DFT results

We ran DFT (r2SCAN) on a Ga atom (bonded to 4 O; 3.98 Å from the defect) at interstitial H (charge +1; as a hydroxyl; nearest metals Ga at 2.4 Å, Ga at 2.5 Å, Zn at 2.9 Å, Zn at 3.1 Å and Ga at 3.2 Å) in low-density amorphous InGaZnO4 (5.24 g/cm³) (remark: not checked against measurements; a learned potential made the glass; without the cell's charged background, about 0.2 eV higher per unit of positive charge; with the core hole its sign may differ) and found that its initial-state Ga 1s binding energy relative to the average for gallium in the defect-free film is 0.02 eV and its initial-state chemical shift of the Ga 1s XPS binding energy from the same atom's defect-free value is 0.12 eV.